Calculated properties

Within DFT-r2SCAN, C on Si's site near the interface of nitrided SiO2 on the polar faces of 4H-SiC (1.1 Å into the 4H-SiC from interface 2, the C face, (000-1), of 4H-SiC against nitrided SiO2, at a site bonded to 2 C + 2 N) (remark: one site in one model; one charge is only metastable; its depth differs with its charge; the same calculation in HSE06 missed its lab check) is found to have a -2/-4 CTL referenced to the 4H-SiC VBM of 3.49 eV and a -3/-4 CTL referenced to the 4H-SiC VBM of 3.48 eV.